First-principles data

[r²SCAN] Pt5Ge (C2/m): resistivity times mean free path along worst axis = 14.0 ×10⁻¹⁶ Ω m²